{"formula": "tetragonal Ba8Bi4Ca3N4Sr", "sg": "I4/mmm, tetragonal", "xc": "r²SCAN", "heat of formation [eV per atom]": -1.0}
{"formula": "triclinic CuH2O5Se", "sg": "P-1, triclinic", "case": "O-site P (site 5 of 5), sublattice concentration 1/20", "xc": "GGA-PBEsol", "energy of substitution [eV]": 3.4}
{"formula": "tetragonal CaScSn6", "sg": "P4/mmm, tetragonal", "case": "Ca-site Sr, sublattice concentration 1/4", "xc": "HSE", "mean density of states in a window of roughly ±0.4 eV centred on EF [states/eV per atom]": 0.390}
{"formula": "hexagonal CuGeLa3S7", "sg": "P63, hexagonal", "case": "S-site Cl (site 2 of 3), sublattice concentration 1/14", "xc": "DFT-LDA", "remark": "doubtful: it includes the strain energy of another functional's geometry", "energy of substitution [eV]": 0.6}
{"formula": "orthorhombic Ge2SbSr5", "sg": "Fmmm, orthorhombic", "case": "neutral Ge-on-Sb antisite defect, 32 atoms/cell", "xc": "r²SCAN", "mean density of states in a window of roughly ±0.4 eV centred on EF [states/eV per atom]": 0.287}
{"formula": "Rb2OsF6", "sg": "Fm-3m", "case": "(110) surface, 12.2 Å film", "xc": "HSE12", "remark": "doubtful", "magnetic moment [μB/atom]": 0.0}
{"formula": "tetragonal Au4Pt", "sg": "I4/m, tetragonal", "xc": "GGA-PBEsol", "mean density of states in a window of roughly ±0.2 eV centred on EF [states/eV per atom]": 0.329}
{"formula": "tetragonal Cu2MgSnTe4", "sg": "I-42m, tetragonal", "xc": "PBEsol+U", "calculated energy gap between occupied and unoccupied states [eV]": 0.355}
{"formula": "trigonal O9Pb3TiZr2", "sg": "P3m1, trigonal", "case": "neutral missing O atom (next to 1 Ti and 1 Zr), 30 atoms/cell", "xc": "SCAN0", "calculated energy gap between occupied and unoccupied states [eV]": 2.048}
{"formula": "InSnI3", "sg": "C2/m", "case": "(110) surface, 8.6 Å film", "xc": "HSE", "calculated band gap Eg [eV]": 2.7}
{"formula": "ScNb2Si2", "sg": "P4/mbm", "xc": "HSE", "remark": "doubtful: it includes the strain energy of another functional's geometry", "heat of formation [eV per atom]": -0.8}
{"formula": "orthorhombic BGaIn2P4", "sg": "Pmm2, orthorhombic", "xc": "HSE", "ΔE_mix vs. Pmm2 Ga3BP4 and Pmm2 In3BP4 [meV per atom]": 35.86}
{"formula": "orthorhombic Al6Nb2Rh3W", "sg": "Cmmm, orthorhombic", "xc": "DFT-LDA", "mean density of states in a window of roughly ±0.4 eV centred on EF [states/eV per atom]": 0.462}
{"formula": "trigonal MgPb2S2Se", "sg": "P3m1, trigonal", "case": "neutral missing S atom (next to 6 Pb), 24-atom supercell, elemental reference states", "xc": "r²SCAN", "E_f [eV]": 2.4}
{"formula": "monoclinic Ge5Mo3Si3V", "sg": "Pm, monoclinic", "xc": "HSE12s", "mean density of states in a window of roughly ±0.4 eV centred on EF [states/eV per atom]": 0.223}
{"formula": "rhombohedral AgMg4Pt2", "sg": "R-3m, rhombohedral", "case": "neutral interstitial Ag, 28 atoms/cell", "xc": "r2SCAN+SOC", "mean density of states in a window of roughly ±0.4 eV centred on EF [states/eV per atom]": 0.322}
{"formula": "Mo3Zn2N", "sg": "P4132", "case": "(001) surface, 8.4 Å film", "xc": "GGA-PBEsol", "work function Φ [eV]": 4.4}
{"formula": "tetragonal BiBrSr4Te2", "sg": "I4/mmm, tetragonal", "case": "neutral missing Br atom, 32 atoms/cell", "xc": "r²SCAN", "avg. 1NN radial relaxation around the defect (+ outward, − inward) [Å]": 0.010, "maximum atomic displacement in the host lattice [Å]": 0.015}
{"formula": "(1 0 0) tetragonal CuFePd2 surface", "sg": "I4/mmm, tetragonal", "case": "5.8-Å-thick slab", "xc": "PBEsol+SOC", "magnetic moment [μB/atom]": 1.0}
{"formula": "(1 1 0) tetragonal AuZr3 surface", "sg": "P4/mmm, tetragonal", "case": "4.5-Å-thick slab", "xc": "MS-B86bl", "remark": "doubtful: it includes the strain energy of another functional's geometry", "E_surf [J/m^2]": 1.6}
{"formula": "beta-B2CaH8", "sg": "P42/m, tetragonal", "case": "neutral interstitial H, 44-atom supercell, elemental reference states", "xc": "GGA-PBEsol", "E_f [eV]": 2.5}
{"formula": "monoclinic Pd2PtRu3Si3", "sg": "Pm, monoclinic", "case": "Pt-site Ag, sublattice concentration 1/4", "xc": "BEEF-vdW", "remark": "doubtful: it includes the strain energy of another functional's geometry", "energy of substitution [eV]": 1.8}
{"formula": "monoclinic Ga3K2NaTe6", "sg": "C2/m, monoclinic", "xc": "WC", "mean density of states in a window of roughly ±0.4 eV centred on EF [states/eV per atom]": 0.341}
{"formula": "CsHg2GaTe4", "sg": "I222", "case": "(001) surface, 18.9 Å film", "xc": "PET-OMat-S (machine-learned potential)", "E_surf [J/m^2]": 0.1}